First-principles data

When MgNi2Sb [Fm-3m] is calculated with DFT-r2SCAN, the enthalpy of formation is -0.20 eV/atom.

When lithium titanyl phosphate [P-1] is calculated with DFT-r2SCAN, the enthalpy of formation is -2.83 eV/atom.

When HfGaSb [P4/nmm] is calculated with DFT-r2SCAN, the enthalpy of formation is -0.38 eV/atom.

We ran r2SCAN+rVV10 on BaMgSi [P4/nmm] and found that its enthalpy of formation is -0.49 eV/atom.

We ran r2SCAN+rVV10 on ZrTe2Se [P21/m] and found that its enthalpy of formation is -0.97 eV/atom.

We ran r2SCAN+U on O3-LiVO2 and found that its enthalpy of formation is -2.48 eV/atom.

When SrBeO2 [I-42d] is calculated with DFT-r2SCAN, the enthalpy of formation is -2.81 eV/atom.

When ScZrCH [P3m1] is calculated with BEEF-vdW, the enthalpy of formation is -0.59 eV/atom.

We ran DFT-r2SCAN on CaVO3(OH) [P1] and found that its enthalpy of formation is -2.58 eV/atom.

We ran DFT-r2SCAN on K2MgCl4 [I4/mmm] and found that its enthalpy of formation is -2.22 eV/atom.

We ran DFT-r2SCAN on NaZr4Se5 [P63/mmc] and found that its enthalpy of formation is -1.53 eV/atom.

As measured, CdCl2 (R-3m) has a formation enthalpy of -389 kJ/mol, or -1.344 eV/atom (298 K). We ran r2SCAN+D4 on CdCl2 [P-3m1] and found that its enthalpy of formation is -1.42 eV/atom.

When Sc2Sb [P4/nmm] is calculated with r2SCAN+rVV10, the enthalpy of formation is -0.92 eV/atom.

We ran DFT-PBEsol on Na8(O2)(PO4)2 [P-1] and found that its enthalpy of formation is -1.97 eV/atom.

When Er2Rh3Ge [R-3m] is calculated with DFT-r2SCAN, the enthalpy of formation is -0.98 eV/atom.

When Nb5Sb4 [I4/m] is calculated with DFT-r2SCAN, the enthalpy of formation is -0.37 eV/atom.

When Ti2ON2 [Iba2] is calculated with DFT-r2SCAN, the enthalpy of formation is -2.14 eV/atom.

When Sc5C2O3 [I4/mmm] is calculated with DFT-r2SCAN, the enthalpy of formation is -2.35 eV/atom.

When Sn2TeO7 [C2221] is calculated with DFT-r2SCAN, the enthalpy of formation is -1.45 eV/atom.

We ran r2SCAN+rVV10 on Ta2NbBi [I4/mmm] and found that its enthalpy of formation is -0.01 eV/atom.

When NaTaN2 [R-3m] is calculated with DFT-r2SCAN, the enthalpy of formation is -1.12 eV/atom.

When LaIrGa [Pnma] is calculated with DFT-r2SCAN, the enthalpy of formation is -0.86 eV/atom.

When Na6AuSc5O12 [P-1] is calculated with DFT-r2SCAN, the enthalpy of formation is -2.68 eV/atom.

We ran r2SCAN+rVV10 on cesium niobate [I4/mmm] and found that its enthalpy of formation is -2.70 eV/atom.

When Pt2GaSn2 [P63/mmc] is calculated with DFT-r2SCAN, the enthalpy of formation is -0.48 eV/atom.

We ran vdW-DF3-opt2 on cesium sodium bismuth chloride [Fm-3m] and found that its enthalpy of formation is -1.81 eV/atom.

We ran DFT-r2SCAN on BaAl2Ge2 [Pnma] and found that its enthalpy of formation is -0.49 eV/atom.

We ran DFT-r2SCAN on NaCuH2 [I-42d] and found that its enthalpy of formation is -0.13 eV/atom.

When CeIr2Be2 [I4/mmm] is calculated with DFT-r2SCAN, the enthalpy of formation is -0.56 eV/atom.

When RaZnOSe [Cmcm] is calculated with DFT-r2SCAN, the enthalpy of formation is -1.91 eV/atom.

When BaNbF6 [P-1] is calculated with DFT-r2SCAN, the enthalpy of formation is -3.67 eV/atom.

We ran DFT-r2SCAN on LaIrAl [Pnma] and found that its enthalpy of formation is -0.89 eV/atom.